compound & space group & case & functional & remark & result \\
\hline
HP1-silicon disulfide & P2$_{1}$/c, #14 & - & r²SCAN & - & r2SCAN high-frequency relative permittivity 4.05 \\
Ag$_{3}$TaS$_{4}$ & P-43m, #215 & - & HSE06 & - & calculated band gap E$_{g}$ 2.78 eV \\
MgZr & Pm-3m & - & r²SCAN & - & magnetization M 0.00 μB per atom \\
CaTaN2 & R-3m & (10-14) surface & GGA-PBE & - & vacuum work function 2.06 eV \\
Ce2N2Po & C2/m & - & r2SCAN+rVV10 & - & heat of formation -1.68 eV atom⁻¹ \\
Pd$_{3}$Te$_{2}$(01-12) slab & R32, #155 & - & r²SCAN & - & surface energy σ 0.62 J/m2 \\
Al2CCl2 & R-3m & - & optB86b-vdW & - & V/N 17.0 Å³ per atom \\
Cd$_{2}$Ga$_{2}$S$_{5}$ & C2, #5 & - & HSE06+D3 & - & magnetization M 0.00 μB per atom \\
Ac$_{2}$PoO$_{2}$ & I4/mmm, #139 & - & HSE06 & - & calculated band gap E$_{g}$ 2.45 eV \\
La2Ru2Al & Immm & (001) surface & r²SCAN & - & vacuum work function 2.29 eV \\
CaLaPtGe & Amm2 & - & r²SCAN & - & mass density 7.32 g cm⁻³; decomposition energy ΔE$_{d}$ (compound minus competing phases) 63 meV/atom; cohesive energy (E$_{coh}$) 4.88 eV atom⁻¹; N(E$_{F}$) 0.48 per eV per atom \\
ordered Nd$_{2}$Hf$_{0.5}$Ti$_{1.5}$O$_{7}$ & R-3m, #166 & - & r²SCAN & 4f levels left out & calculated band gap E$_{g}$ 3.40 eV \\
1.04-micron-thick AlAs with 5E15/cm³ doping & - & - & band-to-band tunnelling in the simulated diode, from HSE06-matched PBE bands & an upper limit & log₁₀ of the tunnelling current density J$_{t}$ at the breakdown voltage -20 A/cm² \\
La$_{3}$Si(101) slab & I4/mmm, #139 & - & GGA-PBE & - & surface energy σ 0.49 J/m2 \\
Cs2NaInF6 & Fm-3m & - & DD-r2SCANH with spin-orbit coupling & - & calculated band gap E$_{g}$ 11.05 eV \\
Ba$_{2}$AlNbO$_{6}$ (barium aluminum niobate) & Fm-3m, #225 & - & DD-r2SCANH with spin-orbit coupling & - & DD-r²SCANH E$_{g}$(min. direct) − E$_{g}$(fundamental) 0.00 eV \\